Simulation summary

r2SCAN with half a core hole predicts that an O atom (of a hydroxyl; neighbours Zn at 1.94 Å (which has 4 O), In at 2.06 Å (6 O); H at 0.999 Å; 1.0 Å from the defect) at interstitial H (charge +1; as a hydroxyl; nearest metals Zn at 2.3 Å, Zn at 2.5 Å, In at 2.6 Å, In at 2.9 Å and Zn at 2.9 Å) in amorphous indium-zinc oxide (1:3 In:Zn) (1 eV broadening, energies calibrated against the measured ZnO peak) (remark: not checked against measurements; a learned potential made the glass; includes a lasting rearrangement of the glass) has an O K-edge peak absorption cross section (single peak) of 1.39 Mb. r2SCAN with half a core hole gives an O atom (neighbours Ga at 1.85 Å (which has 4 O), Ga at 1.86 Å (4 O), Ga at 1.98 Å (4 O)) in amorphous Ga-Zn oxide (Ga:Zn = 2:1) (defect-free, quenched sample 7, 1 eV broadening, energy scale calibrated to ZnO's measured peak) (remark: not checked against measurements; a learned potential made the glass) an O K-edge absorption intensity at the top of peak 1 of 2 (as a cross section) of 1.05 Mb and a peak absorption cross section at the oxygen K edge (2nd peak out of 2) of 1.24 Mb. LAK with a full core hole on r2SCAN geometries predicts that an O atom (neighbours In at 2.08 Å (which has 6 O), In at 2.16 Å (6 O), In at 2.18 Å (6 O)) in non-crystalline In–Ga–Zn oxide with [In]:[Ga]:[Zn] = 2:3:1 (defect-free, melt-quenched sample 1, broadened by 1 eV, energy scale aligned to the experimental peak of ZnO) (remark: not checked against measurements; a learned potential made the glass) has an O K-edge absorption intensity at the top of peak 1 of 2 (as a cross section) of 0.98 Mb and a peak absorption cross section at the oxygen K edge (2nd peak out of 2) of 0.74 Mb. r2SCAN with a full core hole gives an O atom (of a hydroxyl; neighbours In at 2.24 Å (which has 6 O), In at 2.25 Å (6 O), In at 2.25 Å (5 O); H at 0.977 Å; 0.98 Å from the defect) at interstitial H (charge +1; as a hydroxyl; nearest metals In at 2.8 Å, In at 2.8 Å, Ga at 2.8 Å, In at 2.9 Å and Ga at 2.9 Å) in low-density a-InGaZnO4 (ρ = 4.75 g/cm³) (1 eV broadening, energies calibrated against the measured ZnO peak) (remark: not checked against measurements; a learned potential made the glass) an O K-edge absorption intensity at the top of peak 1 of 2 (as a cross section) of 0.98 Mb and a peak absorption cross section at the oxygen K edge (2nd peak out of 2) of 1.36 Mb.